compound, symmetry, system, method, remark, result
Cu2ZnGeTe3S, Cm, +3.6% uniaxial strain along [010], PET-OMAD-S (machine-learned potential), -, volume 24.7 Å^3/atom
TaVW₂, "Imm2, No. 44", -, optB86b-vdW, -, volume 15.7 Å^3/atom
Be2CdZn2S5, R3m, "+3% biaxial strain in the (11-20) plane, other dimensions held", GGA-PBEsol, -, strain-induced change in total energy 18.47 meV atom⁻¹; avg. in-plane stress (+ = tension) 5.095 GPa
SrPdSn₃, "Fmm2, No. 42", -, HSE, -, calculated Eg 0.00 eV
W₅Nb₃, "Pm, No. 6", -, r²SCAN, -, volume 16.9 Å^3/atom
Pb4SSe3, R3m, -, GW (G₀W₀@HSE06), -, calculated Eg^dir 2.152 eV
CsRbLiInH₆, "P3m1, No. 156", "biaxial ε∥ = +0.8%, (0001) plane", r²SCAN, -, total (electronic + ionic) dielectric constant 10.1
CaB₂C₂, "Pnnm, No. 58", -, HSE, -, calculated Eg^dir 1.032 eV
Pd3TeS3Se2, Cm, on the lattice of Pt3TeS3Se2, r2SCAN+D3(BJ), -, ⟨dNN⟩ 2.475 Å; Pd-site bond length averaged over the 6 nearest neighbours 2.498 Å
Ti₃Ni₃GeSi₂, "P6̄2m, No. 189", -, MS2, doubtful: it includes the strain energy of another functional's geometry, formation energy per atom -0.71 eV per atom
cesium astatide, "Pm3̄m, No. 221", -, PET-MAD-S 1.6 (machine-learned potential), -, volume 55.5 Å^3/atom
SnGe3, P-4m2, +0.5% biaxial strain in the (001) plane, GFN1-xTB (tight binding), -, strain-induced change in total energy 0.372 meV atom⁻¹; avg. in-plane stress (+ = tension) 0.433 GPa